Computed values

According to HSE, SnBa₅S₆ (space group C2/m) has a mean distance from Ba to its 6 nearest neighbours of 3.179 Å.
According to HSE, Sr₃BaAsSe₂I (space group Pm) has a mean distance from Ba to its 6 nearest neighbours of 3.322 Å and a mean distance from Sr to its 6 nearest neighbours of 3.239 Å.